Simulation summary

r²SCAN+rVV10 gives a surface Ru atom (bonded to H and 9 Ru, and to C of the adsorbate; 0.1 Å above the adsorbate-free surface's top heavy atom; one of 3 alike) beside reacted Mo(C6H6)2 (split into C12H10Mo (on Ru) and 2 × H (on Ru)) on bare Ru(0001) slab (0.99 nm⁻² coverage) (remark: other products may be lower) a r(Ru-H) of 1.82 Å, a d_min(Ru–Ru) of 2.62 Å, a maximum Ru–Ru bond length of 2.77 Å and a Ru–C bond length to the adsorbate of 2.08 Å.
r²SCAN+rVV10 gives a surface Ru atom (bonded to H, 6 Al and 4 Ru, and to C and In of the adsorbate; 0.2 Å above the adsorbate-free surface's top heavy atom; one of 2 alike) beside intact adsorbed InMe3 on bare RuAl(110) (coverage 1.00 per nm²) (remark: at best metastable, as a reacted form is lower) a r(Ru-H) of 2.06 Å, a shortest Ru-Al bond distance of 2.56 Å, a longest Ru–Al bond length of 2.73 Å, a d_min(Ru–Ru) of 3.03 Å, a maximum Ru–Ru bond length of 3.16 Å and a Ru–C bond length to the adsorbate of 2.46 Å.